Computed values

CrB-type vanadium monoboride, (130) surface plane
functional: r2SCAN+rVV10
E_surf: 4.40 J/m2

copper (Pm-3m), spin polarization neglected
functional: r²SCAN
volumetric mass density: 9.04 g/cm^3
cohesive energy per atom: 3.86 eV/atom
density of states at the Fermi level: 0.291 per eV per atom
expt.: Cu (Fm-3m): density = 8900 kg/m³ (300 K), cohesive energy = 3.5 eV per atom (0 K)

Li3BiSiO5 (Pna21)
functional: DD-r2SCANH with spin-orbit coupling
DD-r²SCANH direct–fundamental gap difference Eg,dir − Eg: 0.00 eV

Li2TaNbO6 (R3), Ti-for-Ta substitution (Ti_{Ta})
functional: the study of a defect (r2SCAN, along one configuration coordinate)
full width at half height of the defect luminescence band at 300 K: 0.71 eV
Huang-Rhys factor of the defect: 21.0